DFT results

At the r2SCAN+D3(BJ)-ATM level, Te substituting for Al (4-fold site) in sillimanite (Al2SiO5) (Pnma) (1 in 16) (remark: doubtful: the cell isn't fully relaxed) shows a net spin moment of the cell of 1 μB and a largest spin moment on one atom of 0.170 μB. At the r2SCAN+SOC level, a neutral zinc vacancy (V$_\text{Zn}$) (next to 1 Hf, 1 Ni and 12 Zn) in Zn$_{11}$NiHf (P$\bar{1}$) (26-atom cell, from the pure elements) shows a formation energy of 1.14 eV. At the BEEF-vdW level, Zn$_{2}$Pt$_{2}$Ti(001) (C2/m) (8.8 Å film) shows a work function of 4.79 eV. At the r2SCAN+D3(BJ) level, a substitutional arsenic impurity at the selenium site (As$_\text{Se}$) (site 4 of 4) in PdPt$_{5}$Se$_{12}$ (C2/m) (1 in 24) shows a substitution energy of 0.47 eV.